Computed values

Task: estimate the DFT (r2SCAN) result for a (010) film of Au6Ag5Sn (about 9 Å thick ({11-20} on the underlying hexagonal axes), with Cu for the outermost Ag).
Answer: DOS near E_F (about ±0.2 eV) 0.284 states/eV per atom

Task: estimate the hybrid DFT (HSE06) result for the (010) face of Sc-Pd compound ScPd (Cmcm) (9.8 Å film).
Answer: DOS near E_F (about ±0.2 eV) 0.537 states/eV per atom